r2SCAN meta-GGA run on Al-terminated θ-CuAl2(110) with a flat, clean surface, cut with its top layer 1.35 Å above the next (Al) layer, termination variant 1, primitive surface cell finished: top interlayer relaxation Δd12 (negative = contraction) = -8.1 %
r2SCAN meta-GGA run on Al/Sc-terminated L12 Al3Sc(210) with a flat, clean surface, 1×1 lateral periodicity finished: top interlayer relaxation Δd12 (negative = contraction) = -21.3 %
r2SCAN meta-GGA run on Al-terminated NiAl(111) surface, CsCl structure type, atomically flat and clean, 1×1 lateral periodicity finished: top interlayer relaxation Δd12 (negative = contraction) = 1.6 %
r2SCAN meta-GGA run on C54 TiSi2(001) with a flat, clean surface, primitive surface cell, with a the shortest axis and c the longest (remark: the bare face reconstructs in a wider cell) finished: top interlayer relaxation Δd12 (negative = contraction) = -0.6 %
r2SCAN meta-GGA run on P21/m AuAl(010) with a flat, clean surface, 160 Å² surface cell, cell with β = 92° finished: top interlayer relaxation Δd12 (negative = contraction) = -12.6 %
r2SCAN meta-GGA run on Al/Ni-terminated Cmmm Ni5Al3(110) with a flat, clean surface, primitive surface cell, with the a axis shorter than b finished: top interlayer relaxation Δd12 (negative = contraction) = -5.1 %
r2SCAN meta-GGA run on D513 Ni2Al3(11-20) with a flat, clean surface, surface area per cell: 135 Å² finished: top interlayer relaxation Δd12 (negative = contraction) = -1.3 %
r2SCAN meta-GGA run on Si-terminated IrSi(001) surface, MnP structure type, atomically flat and clean, terminated with the top layer 0.89 Å above the next ((Ir)) layer, (1×1) surface cell finished: top interlayer relaxation Δd12 (negative = contraction) = -12.3 %